We ran DFT-PBEsol on Sc2GaAlO6 (space group Cm) (lattice fixed to that of In2GaAlO6) and found that its electron band mass is 0.49 m_e. When NbMoTe4 (space group P-6m2) (+3.6% biaxial strain parallel to (0001)) is calculated with SCAN, the density of states N(E) averaged over approximately E_F ± 0.2 eV is 0.511 states/eV per atom. When PdFe (space group P-6m2) is calculated with EAM (force field), the V/N is 13.3 Å³ per atom. When MnO2 (space group Pnnm) is calculated with PBE+D3(BJ) (remark: not the ground state), the ρ_calc is 5.143 g/cm³, the mean nearest-neighbour distance is 1.889 Å, the lattice constant a is 4.337 Å, the unit cell dimension b is 4.514 Å, the cell parameter along the c axis is 2.868 Å and the shortest interatomic distance involving Mn is 1.889 Å. As measured, MnO2 (phase not stated) has a density of 5.03 g/cm³ (298 K).